At the DFT (r2SCAN) level, vacant O site in a stack of non-crystalline HfO₂ between Pt(111) contacts (2.1 Å from the electrode's outer plane at interface 2, at a site bonded to 2 Hf + 1 Pt, 9.9×10¹³ per cm²) (remark: one site in one model) shows a number of Bader electrons that the electrode gains from the defect of 0.92 and a shortest distance across the vacancy, Pt-Hf of 2.88 Å. At the DD-r2SCAN level, the point defect Ga_P in cubic indium phosphide (F-43m) (net spin 1 μB at charge -1 and 0 μB at charge -2) (remark: such values missed their lab check) shows a vertical emission energy if radiative (electron capture at charge -1) of 0.10 eV, a vertical photoionization energy (electron release from charge -2) of 0.60 eV, a vertical emission energy if radiative (hole capture at charge -2) of 0.88 eV and a vertical photoionization energy (hole release from charge -1) of 1.37 eV. According to HISS, interstitial oxygen in amorphous indium gallium zinc oxide (In:Ga:Zn = 2:3:1) (at a site where it rests at charge 0 as a peroxide ion, with O bonded to In at 2.11 Å, In at 2.17 Å, and O bonded to In at 2.12 Å, In at 2.12 Å) (remark: a learned potential made the glass; not checked against measurements, and a related check on crystals missed; a single hole may be bound too weakly; one site in one model; a lower form of another sort isn't counted) has an effective correlation energy U of -0.70 eV. At the HSE06 on r2SCAN geometries level, a Ga atom (bonded to 5 O; 3.52 Å from the defect) at interstitial H (charge -1; as H on metal; nearest metals Ga at 1.8 Å, In at 1.9 Å, In at 2.7 Å, Ga at 2.9 Å and Ga at 3.4 Å) in a-InGaO (In:Ga = 1:2) (remark: such values missed their lab check; a learned potential made the glass; usually not the lowest form at this charge) shows a quadrupole coupling C_Q of ⁷¹Ga of 24.4 MHz. According to r2SCAN+rVV10, the reaction Mg(C5H5)2(g) + H* → MgC5H5* + C5H6(g) (exchange with a surface group; the molecule's C atom bonds to the surface group's H atom, and the rest of the molecule stays on the surface) at a surface N adatom on InN(0001)-(2×2):H with N adatoms (1.30 nm² cell) (remark: not checked against measurements; a barrierless path may exist; a higher saddle may lie on the way; the saddle covers only a later part of the step) has an activation barrier (from the adsorbed state) of 1.52 eV, a transition-state energy (relative to the separated reactants) of 0.32 eV, a reverse barrier (from the adsorbed products) of 0.31 eV and an overall barrier (largest rise from any state to a later one, desorption included) of 1.95 eV. At the ωB97X-D3(BJ) level, gaseous InEt⁻ (doublet, anion of: ethylindium) (remark: more diffuse functions might bind the anion more) shows a Hirshfeld charge on the In atom of -0.52 e, a Hirshfeld charge on the ethyl ligand of -0.48 e, a Hirshfeld spin population on the In atom of 0.88 and a Hirshfeld spin population on the ethyl ligand of 0.11. At the transition-state theory on optB88-vdW//r2SCAN+rVV10 level, the reaction [C2H6N]* + Ru(chd)(CO)3 → [C2H6N]Ru(chd)(CO)2* + CO (Ru(chd)(CO)3 = tricarbonyl(1,3-cyclohexadiene)ruthenium) at a full inhibitor layer of bis(dimethylamino)dimethylsilane (bound by SiMe2(NMe2)2 → SiC4H12N* + C2H6N*; 1.1 per nm²), less one molecule per cell, on bare TiN(100) (1.78 nm² cell, gas at 10 Pa) (remark: not checked against measurements; from a constrained structure, not a true saddle; with estimated vibrations) shows a log10 of the net rate per site in s⁻¹, ignoring competing reactions (150 °C) of -14.6, a log10 of the net rate per site in s⁻¹, ignoring competing reactions (250 °C) of -12.2 and a log10 of the net rate per site in s⁻¹, ignoring competing reactions (350 °C) of -10.6. At the ωB97M-V//ωB97X-D3(BJ) level, the gas-phase dissociation CH2FCN⁺ → CH2F + CN⁺ (parent molecule: fluoroacetonitrile) (remark: not checked against measurements) shows a dissociation energy at 0 K of 6.74 eV.